Simulation summary

Within r²SCAN, Cs2InW3O12 [#166] is found to have a magnetisation of 0.041 T and a spin polarisation at Fermi level of -99 %.
Within r²SCAN, Sc3CoSi2 [#62] is found to have a magnetisation of 0.019 T and a spin polarisation at Fermi level of -16 %.
Sr3CoPtO6 [C2/c] was studied in r²SCAN+U, where its magnetisation equals 0.23 T.
Na8VAs4 [Fd-3m] was studied in r²SCAN, where its magnetisation equals 0.037 T and its spin polarisation at Fermi level equals 100 %.
Within r²SCAN+rVV10, 1T-MnSe2 is found to have a magnetisation of 0.57 T and a spin polarisation at Fermi level of 82 %. Experimentally, MnSe2 (P-3m1) has a saturation moment per atom of 1.3 μB (monolayer, film, approximate, MBE-grown on GaSe-seeded GaAs).
Ce5Ge3C [#6] was studied in r²SCAN, where its magnetisation equals 0.22 T and its spin polarisation at Fermi level equals 91 %.
Within r²SCAN, ZrNb2Mn3 [#123] is found to have a magnetisation of 0.56 T and a spin polarisation at Fermi level of -33 %.
Within r²SCAN, Ti2TaVC4 [P2/m] is found to have a magnetisation of 0.053 T and a spin polarisation at Fermi level of 7 %.